{"formula": "C6NbTa4Ti", "sg": "P3m1, trigonal", "xc": "DFT-PBEsol", "electronic DOS in a window of about ±0.4 eV centered on the Fermi energy [states/eV per atom]": 0.315}
{"formula": "ordered W0.5Mo0.5S1.5Te0.5", "sg": "P3m1, trigonal", "xc": "PBE+D3(BJ)", "unit cell dimension a [Å]": 3.232, "unit-cell edge length c [Å]": 12.45, "density [g/cc]": 7.427, "average nearest-neighbor distance [Å]": 2.462, "minimum first-shell coordination distance d_min of S [Å]": 2.407, "longest S–X distance (X = first-shell neighbor) [Å]": 2.421}